Calculated properties

FeVTe3 (space group P21/m) / r2SCAN+rVV10 / electrons per atom (filled shells, Te 5p): 4.4 / band centre from the Fermi level (filled shells, Te 5p): -2.97 eV
monoclinic Ba3AsI2 (space group C2/m) / r2SCAN+rVV10 / electrons per atom (filled shells, Ba 5p): 6.0 / band centre from the Fermi level (filled shells, Ba 5p): -14.85 eV / electrons per atom (filled shells, As 4s): 1.8 / band centre from the Fermi level (filled shells, As 4s): -10.16 eV / electrons per atom (filled shells, As 4p): 5.0 / band centre from the Fermi level (filled shells, As 4p): -2.25 eV
triclinic (H6IO6)(HSO4) (space group P-1) / r2SCAN+rVV10 / electrons per atom (filled shells, O 2p): 4.9 / band centre from the valence band top (filled shells, O 2p): -2.86 eV
monoclinic CsCdPbAs2 (space group C2/m) / r2SCAN+rVV10 / electrons per atom (filled shells, Pb 6p): 2.2 / electrons per atom (filled shells, As 4s): 1.7 / band centre from the valence band top (filled shells, As 4s): -10.45 eV / electrons per atom (filled shells, As 4p): 4.0 / band centre from the valence band top (filled shells, As 4p): -2.34 eV
triclinic C15H12Cl2N2 (space group P-1) / r2SCAN+rVV10 / electrons per atom (filled shells, Cl 3p): 5.1 / band centre from the valence band top (filled shells, Cl 3p): -3.71 eV
trigonal Sr3Cu2Cd2Sb4 (space group P-3m1) / r2SCAN+rVV10 / electrons per atom (filled shells, Sb 5p): 4.7 / band centre from the valence band top (filled shells, Sb 5p): -2.78 eV
hexagonal Nb2Fe3Sn (space group P63/mmc) / r²SCAN / electrons per atom (filled shells, Nb 4d): 4.4 / band centre from the Fermi level (filled shells, Nb 4d): -2.03 eV / electrons per atom (filled shells, Fe 3d): 6.7 / band centre from the Fermi level (filled shells, Fe 3d): -2.69 eV / electrons per atom (filled shells, Sn 5s): 1.3 / band centre from the Fermi level (filled shells, Sn 5s): -8.79 eV
orthorhombic CaIrGaAl (space group Cmc21) / r²SCAN / electrons per atom (filled shells, Ir 5d): 8.3 / band centre from the Fermi level (filled shells, Ir 5d): -2.78 eV / electrons per atom (filled shells, Ga 4s): 1.2 / band centre from the Fermi level (filled shells, Ga 4s): -6.64 eV / electrons per atom (filled shells, Ga 4p): 2.4 / band centre from the Fermi level (filled shells, Ga 4p): -3.03 eV